Simulation summary

Formula	Symmetry	Theory	Remark	Total magnetic moment per atom [μ_B/atom]
NaAgPdBr6	R3	r2SCAN+rVV10	-	0.00
CdGeI$_4$	C2/m	r2SCAN+D4	-	0.00
TlFeCl3	Cmmm	r2SCAN+U+rVV10	-	0.00
Fe$_3$W$_7$N$_{12}$	C2/m	PBEsol	the magnetic order is undecided	0.44
HoMnC2	Amm2	r2SCAN	4f moments left out	0.62
SrBeO$_2$	I-42d	r2SCAN	-	0.00
CsBaP	F-43m	r2SCAN	-	0.00
Sr2ZrTiO6	I4/m	PBE	-	0.00